With DFT-r2SCAN, we obtain for BaSrGa4O8 (space group F-43m) (remark: doubtful: the cell and its end members may not have kept one structure) an enthalpy of mixing ΔH_mix from the Fd3̄m end members SrGa₂O₄ and BaGa₂O₄ of 6.007 meV atom⁻¹.